We ran r2SCAN on LaPt2Sn (space group P63/mmc, no. 194) and found that its volume-specific absorption cross-section σ_abs/V of a small sphere in H₂O (400–700 nm) is 21 μm²/μm³ and its volume-specific absorption cross-section σ_abs/V of a small sphere in H₂O (700–1350 nm) is 8.1 μm²/μm³.
We ran r2SCAN on MnPtZn2 (space group I4/mmm, no. 139) and found that its volume-specific absorption cross-section σ_abs/V of a small sphere in H₂O (400–700 nm) is 13 μm²/μm³ and its volume-specific absorption cross-section σ_abs/V of a small sphere in H₂O (700–1350 nm) is 4.9 μm²/μm³.
When La4Pt2In5 (space group P2/m, no. 10) is calculated with r2SCAN, the volume-specific absorption cross-section σ_abs/V of a small sphere in H₂O (400–700 nm) is 20 μm²/μm³ and the volume-specific absorption cross-section σ_abs/V of a small sphere in H₂O (700–1350 nm) is 5.5 μm²/μm³.
We ran r2SCAN on Pd12Zn3In (space group P4/mmm) and found that its volume-specific absorption cross-section σ_abs/V of a small sphere in H₂O (400–700 nm) is 18 μm²/μm³ and its volume-specific absorption cross-section σ_abs/V of a small sphere in H₂O (700–1350 nm) is 5.2 μm²/μm³.
When MnPt5Sn (space group P4/mmm, no. 123) is calculated with r2SCAN, the volume-specific absorption cross-section σ_abs/V of a small sphere in H₂O (400–700 nm) is 12 μm²/μm³ and the volume-specific absorption cross-section σ_abs/V of a small sphere in H₂O (700–1350 nm) is 4.0 μm²/μm³.
We ran r2SCAN on YNiB4 (space group Cmmm) and found that its volume-specific absorption cross-section σ_abs/V of a small sphere in H₂O (400–700 nm) is 14 μm²/μm³ and its volume-specific absorption cross-section σ_abs/V of a small sphere in H₂O (700–1350 nm) is 9.0 μm²/μm³.
We ran r2SCAN on Sr2PtGa3 (space group Pmm2, no. 25) and found that its volume-specific absorption cross-section σ_abs/V of a small sphere in H₂O (400–700 nm) is 28 μm²/μm³ and its volume-specific absorption cross-section σ_abs/V of a small sphere in H₂O (700–1350 nm) is 8.6 μm²/μm³.
We ran r2SCAN on Sr2Pd4Ga3Ge (space group P-4m2, no. 115) and found that its volume-specific absorption cross-section σ_abs/V of a small sphere in H₂O (400–700 nm) is 35 μm²/μm³ and its volume-specific absorption cross-section σ_abs/V of a small sphere in H₂O (700–1350 nm) is 3.5 μm²/μm³.